According to DFT (PBEsol), a (100) film of Sr2Pd2Bi3 (about 11 Å thick (on the ordered crystal's own axes), with Sb for the outermost Bi) has an average DOS within approximately ±0.2 eV of the Fermi level of 0.310 states/eV per atom.
At the mTASK level, AgAu4Sn (C2/m, #12) shows an average DOS within approximately ±0.4 eV of the Fermi level of 0.236 states/eV per atom.
According to DFT (PBEsol), a Sn atom occupying a Sb lattice site (SnSb) (site 3 of 3) in Y2ZnSb4 (P-4m2, #115) (substitution level 1/16) has an average DOS within approximately ±0.4 eV of the Fermi level of 0.335 states/eV per atom.
According to r2SCAN meta-GGA, a Si atom occupying a Bi lattice site (SiBi) in Ba3BiO (R-3m, #166) (substitution level 1/7) has an average DOS within approximately ±0.4 eV of the Fermi level of 0.479 states/eV per atom.
According to HSE06 hybrid DFT, orthorhombic dimolybdenum carbide (remark: doubtful: it includes the strain energy of another functional's geometry) has a formation energy from the elements of -0.15 eV per atom. When Mo2C (Pbcn) is measured, the formation enthalpy is -52.3 kJ/mol (orthorhombic, 298 K).
At the r2SCAN meta-GGA level, a Pb atom occupying an In lattice site (PbIn) (site 1 of 2) in YSc2In3Se6 (C2/m, #12) (substitution level 1/9) shows a total magnetic moment per cell of 1 μB and a largest on-site spin moment of 0.294 μB.
At the PET-OMat-S (machine-learned potential) level, Y5Te (P4/mmm) shows an atomic volume of 30.9 Å³ per atom.
At the HSE06 hybrid DFT level, LiO2 (Pbca) shows a calculated VBM–CBM gap of 1.93 eV.
According to HSE06 hybrid DFT, a neutral As vacancy defect (VAs) (site 2 of 2) in Sr8AuAs5 (I-4, #82) (calculated in a cell of 28 atoms) has a calculated maximum bandgap in the neighbourhood of the Fermi energy of 0.707 eV, a calculated E_LUMO − E_HOMO of 0.224 eV, a total magnetic moment per cell of 1 μB and a largest on-site spin moment of 0.100 μB.
According to DFT-LDA, a (100) slab of TiMo2Ga2 (P4/mbm, #127) (film 13.3 angstroms in thickness) (remark: doubtful: it includes the strain energy of another functional's geometry) has a surface energy per unit area of 2.99 J/m^2.
According to DFT (PBEsol), NaScBi2O6 (R3, #146) has a bulk modulus K of 103 GPa.
At the DFT-LDA level, MoSeTe (P6_3mc, #186) shows a harmonic mean of the directional hole effective masses of 1.175 m_e.
According to HSE06 hybrid DFT, rubidium tin trichloride (P2_1/m, #11) has a calculated VBM–CBM gap of 3.85 eV.
At the AM05+U level, BaSrTiSnO6 (F-43m, #216) (remark: doubtful: the cell and its end members may not have kept one structure) shows a Ba2TiSnO6–Sr2TiSnO6 mixing energy (Fm-3m endmembers as reference) of 3.700 meV atom⁻¹.
At the PET-OMat-S (machine-learned potential) level, a (100) slab of Mg8Pt2Bi3 (Cmmm, #65) (film 13.4 angstroms in thickness) (remark: doubtful: the cell, or its vacuum, may be too small for this result) shows a surface energy per unit area of 0.50 J/m^2.
According to HSE06 hybrid DFT, Bi substituting for Pt (next to 3 Se and 3 Te) in a sheet of Pt3Se4Te2 (1 in 9) (remark: doubtful) has an ionization potential of 5.15 eV.
At the HSE06 hybrid DFT level, a (100) slab of Sr2ZnPAs (Cmc2_1, #36) (film 6.3 angstroms in thickness) shows an ionization potential of 3.83 eV.
According to DFT-LDA, a neutral Pd vacancy (next to 3 Au and 9 Pd) in ZrPd6Au2 (C2/m) (36-atom cell) has an average DOS within approximately ±0.4 eV of the Fermi level of 0.595 states/eV per atom.
At the DFT (PBEsol) level, a (11-20) slab of Ca2AgAuAs2 (about 9 Å thick, with lithium in place of the outermost silver) shows a CBM depth below vacuum of 3.28 eV.
At the HSE06 hybrid DFT level, germanium disulfide (Fdd2, #43) shows a calculated maximum bandgap in the neighbourhood of the Fermi energy of 3.626 eV and a calculated E_LUMO − E_HOMO of 3.626 eV. Experimentally, GeS2 (amorphous) has an optical gap of 3.15 eV.
At the HSE06 hybrid DFT level, Zr2V3W (R-3m) shows a formation energy from the elements of 0.01 eV per atom.
According to r2SCAN meta-GGA, the (010) surface of NbFeGe (Pnma) (7.6 Å film) has an average DOS within approximately ±0.2 eV of the Fermi level of 0.578 states/eV per atom, a spin polarization P close to the Fermi level of -2.83 % and a largest on-site spin moment of 2.988 μB.
At the r2SCAN meta-GGA level, S substituting for F in RbCuFCl2 (I4/mcm) (1 in 6) shows an average DOS within approximately ±0.4 eV of the Fermi level of 0.310 states/eV per atom.
At the MS1 level, the (101) surface of Rb2TeAt6 (I4/m) (20.2 Å film) (remark: doubtful: it includes the strain energy of another functional's geometry) shows a surface energy per unit area of 0.05 J/m^2.
According to r2SCAN meta-GGA, Ga substituting for Cd in CsMg2Cd2As3 (Pmmm) (1 in 8) (remark: doubtful) has a substitutional energy of 0.59 eV.
According to DFT (PBEsol), Ga3PAsSb (Cm, #8) has a VRH shear modulus G of 38.92 GPa, an aggregate Young's modulus Y (VRH) of 97.39 GPa, a ν_VRH of 0.251 and an empirically predicted hardness HV of 5.877 GPa.
According to DFT (PBEsol), a (10-10) slab of La6RuSn2 (P-62m, #189) (film 14.5 angstroms in thickness) has a work function of 2.59 eV.
According to mBJ, a Mo atom occupying a Sc lattice site (MoSc) in delafossite ScCuO2 (R-3m, #166) (substitution level 1/7) (remark: doubtful) has a total magnetic moment per cell of 3 μB and a largest on-site spin moment of 2.555 μB.
At the PET-OMAD-S (machine-learned potential) level, Sb substituting for Se (site 2 of 4) in Ge8S3Se4Te (Cm) (1 in 12) shows a substitutional energy of 1.03 eV.
According to DFT (PBEsol), a (110) slab of Sc5Bi4Te (I4/m, #87) (film 13.2 angstroms in thickness) has an average DOS within approximately ±0.2 eV of the Fermi level of 0.307 states/eV per atom.
According to vdW-DF-C09, a (001) slab of RuFeIr3 (about 10 Å thick, orientation given in the ordered crystal's axes, with palladium in place of the outermost iridium) has a net magnetic moment μ of 0.35 μ_B/atom.
At the r2SCAN meta-GGA level, V3CrAl5 (Imm2) (remark: doubtful) shows a ν_VRH of 0.201, a longitudinal sound velocity vl (polycrystalline) of 7.046 km s⁻¹, a transverse elastic wave velocity in the polycrystal of 4.311 km s⁻¹ and a θD from elastic constants of 576.9 K.